Formula, Space group, Theory, Result
anatase-type ZrO2, I41/amd, PBEsol, lattice parameter along the a axis 3.999 Å; c 10.65 Å
rhombohedral SrBaNF, R3m, PBEsol, lowest ω_opt(Γ) (< 0 if imaginary) 81.28 cm⁻¹
trigonal Ge2P2Te, P-3m1, PBE+D3(BJ), density of states within about 0.2 eV of the Fermi energy 0.422 states/eV per atom; isotropic shear modulus μ (Hill approximation) 12.76 GPa; E_Hill 35.20 GPa; elastic stiffness c11 95.90 GPa; elastic stiffness c12 54.45 GPa; elastic stiffness c13 14.10 GPa
Hf4TiSnSi2O16, P-4m2, LDA, density 7.271 g/cc; average nearest-neighbor distance 1.797 Å; lattice parameter along the a axis 6.616 Å; c 6.222 Å; average bond length from Sn to its 4 closest atoms 1.896 Å; average bond length from Ti to its 4 closest atoms 1.783 Å